Simulation summary

r2SCAN on HSE06 geometries predicts that a pair made of Si on the Hf site and C on the O site (Si_Hf–C_O) in monoclinic HfO₂ (space group P2₁/c) (charge -1, spin 1/2, on the O site with 4 Hf at a mean 2.20 Å, about C1 symmetry, nucleus: O with 3 Hf at 2.03 to 2.14 Å, 3.06 Å from the atom with the most spin) (remark: this charge is never the stable one; in a test radical the isotropic part was over 25% off the all-electron value) has a Fermi contact hyperfine coupling a_iso of ¹⁷O of -9.96 MHz and a ¹⁷O anisotropic HFCC A_aniso (A∥ = A_iso + 2A_aniso) of -4.04 MHz.

PBEsol on HSE06 geometries predicts that a pair made of Hf on the Zr site and C on the O site (Hf_Zr–C_O) in monoclinic ZrO₂ (charge -1, spin 1/2, on the O site with 4 Zr at a mean 2.21 Å, about C1 symmetry, nucleus: O with 4 Zr at 2.13 to 2.32 Å, 2.7 Å from the atom with the most spin) (remark: this charge is never the stable one) has a Fermi contact hyperfine coupling a_iso of ¹⁷O of -14.9 MHz, a ¹⁷O anisotropic HFCC A_aniso (A∥ = A_iso + 2A_aniso) of -6.11 MHz, an eQV_zz/h at the ¹⁷O nucleus of -0.84 MHz and a net spin within the atom's Voronoi cell of 0.042 electrons.